First-principles data

We ran ωB97M-V//ωB97X-D3(BJ) on the gas-phase protolysis TiCl4 + PH3 → Ti(PH2)Cl3 + HCl (remark: this method missed its lab check on activation energies) and found that its Δ‡H at 298 K (singlet PES, referenced to separated reactants) is 155.3 kJ mol⁻¹. When the homogeneous gas reaction in which SnCl4 and SiF4 swap ligands to yield SnCl3F and SiClF3 is calculated with ωB97M-V//ωB97X-D3(BJ) (remark: not checked against measurements), the Δ‡H at 298 K (singlet PES, referenced to separated reactants) is 120.0 kJ mol⁻¹. When the homogeneous gas-phase protolytic reaction between Ta(CH3)Cl2F2 and HF producing TaCl2F3 and CH4 is calculated with PBE0-D3(BJ)//ωB97X-D3(BJ) (remark: the same calculation in ωB97M-V missed its lab check on activation energies), the Δ‡H at 298 K (singlet PES, referenced to separated reactants) is 7.8 kJ mol⁻¹. When the homogeneous gas-phase protolytic reaction between MoOCl2I2 and HI producing MoOClI3 and HCl is calculated with r²SCAN-D4//ωB97X-D3(BJ) (remark: the same calculation in ωB97M-V missed its lab check on activation energies), the Δ‡H at 298 K (singlet PES, referenced to separated reactants) is 30.7 kJ mol⁻¹. When the homogeneous gas reaction in which TiF4 and BBr3 swap ligands to yield TiBrF3 and BBr2F is calculated with CCSD(T)//ωB97X-D3(BJ) (remark: not checked against measurements; its basis overbinds saddles with such heavy atoms, so the barrier is probably too low), the Δ‡H at 298 K (singlet PES, referenced to separated reactants) is 12.9 kJ mol⁻¹. When the homogeneous gas-phase protolytic reaction between TaBr3F2 and HF producing TaBr2F3 and HBr is calculated with ωB97M-V//ωB97X-D3(BJ) (remark: this method missed its lab check on activation energies), the Δ‡H at 298 K (singlet PES, referenced to separated reactants) is -9.7 kJ mol⁻¹. We ran PW6B95-D3(BJ)//ωB97X-D3(BJ) on the vapor-phase exchange reaction [Ti(CH3CH(CH3)O)4] + Si2H6 → [TiH(CH3CH(CH3)O)3] + CH3CH(CH3)OSiH2SiH3 (remark: not checked against measurements; the saddle lies below the separated products) and found that its Δ‡H at 298 K (singlet PES, referenced to separated reactants) is 36.3 kJ mol⁻¹. When the homogeneous gas-phase protolytic reaction between MoO2(OH)Br and H2O producing MoO2(OH)2 and HBr is calculated with r²SCAN-D4//ωB97X-D3(BJ) (remark: the same calculation in ωB97M-V missed its lab check on activation energies), the Δ‡H at 298 K (singlet PES, referenced to separated reactants) is 31.9 kJ mol⁻¹. When the homogeneous gas-phase protolytic reaction between WF6 and PH3 producing W(PH2)F5 and HF is calculated with r²SCAN-D4//ωB97X-D3(BJ) (remark: the same calculation in ωB97M-V missed its lab check on activation energies), the Δ‡H at 298 K (singlet PES, referenced to separated reactants) is 153.6 kJ mol⁻¹. When the gas-phase protolysis AlH(CH3)2 + (CH3)3CNH2 → Al((CH3)3CNH)(CH3)2 + H2 is calculated with ωB97M-V//ωB97X-D3(BJ) (remark: this method missed its lab check on activation energies), the Δ‡H at 298 K (singlet PES, referenced to separated reactants) is 1.0 kJ mol⁻¹. We ran r²SCAN-D4//ωB97X-D3(BJ) on the gas-phase protolysis NiCp2 + CH3SH → Ni(CH3S)Cp + CpH (remark: the same calculation in ωB97M-V missed its lab check on activation energies; the saddle lies below the separated products) and found that its activation enthalpy at 298 K relative to the separated reactants on the triplet surface is 45.3 kJ mol⁻¹. We ran ωB97M-V//ωB97X-D3(BJ) on the gas-phase ligand exchange Pt(MeCp)(CH3)3 + TiCl4 → Pt(MeCp)(CH3)2Cl + Ti(CH3)Cl3 (remark: not checked against measurements) and found that its Δ‡H at 298 K (singlet PES, referenced to separated reactants) is 152.4 kJ mol⁻¹. When the homogeneous gas-phase protolytic reaction between Al(C2H5)F2 and HF producing AlF3 and C2H6 is calculated with PW6B95-D3(BJ)//ωB97X-D3(BJ) (remark: the same calculation in ωB97M-V missed its lab check on activation energies), the Δ‡H at 298 K (singlet PES, referenced to separated reactants) is -22.3 kJ mol⁻¹. When the homogeneous gas-phase protolytic reaction between SnCl2 and HI producing SnClI and HCl is calculated with ωB97M-V//ωB97X-D3(BJ) (remark: this method missed its lab check on activation energies), the Δ‡H at 298 K (singlet PES, referenced to separated reactants) is -4.7 kJ mol⁻¹. We ran PBE0-D3(BJ)//ωB97X-D3(BJ) on the gas-phase protolysis Rh(CH2CHCHCH2)Cp + HI → Rh(CH2CHCHCH2)I + CpH (remark: the same calculation in ωB97M-V missed its lab check on activation energies; the saddle lies below the separated products) and found that its Δ‡H at 298 K (singlet PES, referenced to separated reactants) is 50.2 kJ mol⁻¹. We ran PBE0-D3(BJ)//ωB97X-D3(BJ) (ωB97X-V for some structures) on the homogeneous gas-phase protolytic reaction between W(CH3O)Cl5 and CH3OH producing W(CH3O)2Cl4 and HCl (remark: the same calculation in ωB97M-V missed its lab check on activation energies; part of the path wasn't followed, so the barrier may be higher) and found that its Δ‡H at 298 K (singlet PES, referenced to separated reactants) is 60.3 kJ mol⁻¹. We ran PBE0-D3(BJ)//ωB97X-D3(BJ) on the gas-phase ligand exchange Ti(CH3)Cl3 + SiH2I2 → TiCl3I + SiH2ICH3 (remark: not checked against measurements) and found that its Δ‡H at 298 K (singlet PES, referenced to separated reactants) is 88.3 kJ mol⁻¹. When the formation of RuO3(OH)F from RuO4 and HF via gas-phase addition is calculated with PW6B95-D3(BJ)//ωB97X-D3(BJ) (remark: not checked against measurements), the Δ‡H at 298 K (singlet PES, referenced to separated reactants) is 103.5 kJ mol⁻¹. When the gas-phase oxidative addition of CH3CH2I to Ir(Me-amd)(CO), giving Ir(Me-amd)(C2H5)I(CO) (Me-amd: N,N'-dimethylacetamidinate) is calculated with ωB97M-V//ωB97X-D3(BJ) (remark: this method missed its lab check on activation energies; backside and radical paths weren't searched), the Δ‡H at 298 K (singlet PES, referenced to separated reactants) is -50.0 kJ mol⁻¹. We ran PBE0-D3(BJ)//ωB97X-D3(BJ) on the O-atom transfer Mo(CH2CHCHCH2)2(g) + N2O(g) → MoO(CH2CHCHCH2)2(g) + N2(g) (remark: the same calculation in ωB97M-V missed its lab check on activation energies; a far lower saddle may exist) and found that its activation enthalpy at 298 K relative to the separated reactants on the triplet surface is -29.2 kJ mol⁻¹. When the protolysis of Rh(C4H6)Cp with CH3SH in the gas phase, yielding Rh(CH2CHCHCH2)(CH3S) + CpH is calculated with PW6B95-D3(BJ)//ωB97X-D3(BJ) (remark: the same calculation in ωB97M-V missed its lab check on activation energies; the saddle lies below the separated products; part of the path wasn't followed, so the barrier may be higher), the Δ‡H at 298 K (singlet PES, referenced to separated reactants) is 92.6 kJ mol⁻¹. When the gas-phase addition RuO4 + SiCl(CH3)3 → RuO3(Si(CH3)3(O))Cl is calculated with r²SCAN-D4//ωB97X-D3(BJ) (remark: not checked against measurements), the Δ‡H at 298 K (singlet PES, referenced to separated reactants) is 126.0 kJ mol⁻¹. We ran PW6B95-D3(BJ)//ωB97X-D3(BJ) on the homogeneous gas-phase protolytic reaction between RuCl4 and N2H4 producing Ru(NH2NH)Cl3 and HCl (remark: the same calculation in ωB97M-V missed its lab check on activation energies; a ground state's spin is unsure) and found that its activation enthalpy at 298 K relative to the separated reactants on the triplet surface is -58.1 kJ mol⁻¹. We ran PW6B95-D3(BJ)//ωB97X-D3(BJ) on the gas-phase abstraction TaH3Cp2 + CH3 → TaH2Cp2 + CH4 (remark: the same calculation in ωB97M-V missed its lab check on activation energies; strong spin-orbit coupling is left out) and found that its ΔH‡ (298 K, doublet path, vs. separated reactants) is 0.9 kJ mol⁻¹.